Calculated properties

Calculations on a Ru atom (in H2O4Ru; bonded to 4 O, and to 3 Si of the surface) of reacted RuO4 (split into Ru (on Si), 2 × OH (with H from the slab, on Si) and 2 × O (on Si)) on H-capped Si(111) with H bonded 1:1 to the top-layer Si atoms (coverage 0.87 per nm²) with r2SCAN ΔSCF on r2SCAN+rVV10 geometries (remark: not checked against measurements; other products may be lower; less sure, as electrons probably drifted into a level that the hole pulls down; less sure for a transition metal in a compound) yield a ruthenium 3d5/2 core-electron binding energy shift (ΔCEBE) from Ru bonded to 4 O in gaseous RuO$_{4}$ of -12.26 eV and a final-state contribution to the Ru 3d5/2 core-level shift relative to Ru bonded to 4 O in gas-phase RuO$_{4}$ of -3.27 eV.